Pb2TeS (#166)
functional: DFT-r2SCAN
bulk modulus K: 49 GPa

PdAg4Au4 (#139)
functional: DFT-r2SCAN
bulk modulus K: 134 GPa

MnFe5Co6 (#71)
functional: DFT-r2SCAN
bulk modulus K: 200 GPa

ZrMn6Si6 (#191)
functional: DFT-r2SCAN
bulk modulus K: 173 GPa

HfTiSb (#62)
functional: DFT-r2SCAN
bulk modulus K: 124 GPa

Cu2TcI6 (#14)
functional: DFT-r2SCAN
bulk modulus K: 8 GPa

manganese fluosilicate (#148)
functional: r²SCAN+U
bulk modulus K: 27 GPa

cubic quadruple perovskite SrMn7O12
functional: DFT-r2SCAN
bulk modulus K: 209 GPa

Mn5Co6Ge (#71)
functional: DFT-r2SCAN
bulk modulus K: 207 GPa

Nd2Fe15Co2 (#166)
functional: DFT-r2SCAN
bulk modulus K: 131 GPa

Ti3Mn2In (#156)
functional: DFT-r2SCAN
bulk modulus K: 88 GPa

Ti9C2N4 (#165)
functional: DFT-r2SCAN
bulk modulus K: 230 GPa

Sc3FeAl3Ge2 (P-62m)
functional: DFT-r2SCAN
bulk modulus K: 103 GPa

Tutton salt Rb2Cu(SO4)2·6H2O
functional: r²SCAN+U+rVV10
bulk modulus K: 30 GPa

Fe8Pt (I4/mmm)
functional: DFT-r2SCAN
bulk modulus K: 192 GPa

CuZn2AlTe4 (#121)
functional: r²SCAN+rVV10
bulk modulus K: 55 GPa

Hf2GaSi (#38)
functional: DFT-r2SCAN
bulk modulus K: 146 GPa

NaFeAlH6 (#149)
functional: DFT-r2SCAN
bulk modulus K: 52 GPa

Nb2V2CoNi (#38)
functional: DFT-r2SCAN
bulk modulus K: 196 GPa

Cd2Si2AsP3 (#5)
functional: DFT-r2SCAN
bulk modulus K: 79 GPa

Ti3SiN2 (#194)
functional: DFT-r2SCAN
bulk modulus K: 219 GPa

LaCo2Ga5 (Immm)
functional: DFT-r2SCAN
bulk modulus K: 94 GPa

MgCoAs2O7 (#14)
functional: r²SCAN+U
bulk modulus K: 104 GPa

spinel zinc iron oxide (#227)
functional: DFT-r2SCAN
bulk modulus K: 183 GPa
experimental value: bulk modulus = 174.8 GPa (franklinite, adiabatic, ultrasonic)

MoCrAl2B2 (#38)
functional: DFT-r2SCAN
bulk modulus K: 214 GPa

HgCd2Se2S (#36)
functional: r²SCAN+rVV10
bulk modulus K: 56 GPa

Ba5La3Se8 (#166)
functional: DFT-r2SCAN
bulk modulus K: 50 GPa

Sr3BiN (Pm-3m)
functional: DFT-r2SCAN
bulk modulus K: 48 GPa

Y2PtZn (#11)
functional: DFT-r2SCAN
bulk modulus K: 82 GPa

Zr4InC3 (#194)
functional: DFT-r2SCAN
bulk modulus K: 160 GPa

CuV6O15 (#1)
functional: r²SCAN+U
bulk modulus K: 89 GPa

CsLiCdTe2 (#119)
functional: r²SCAN+rVV10
bulk modulus K: 22 GPa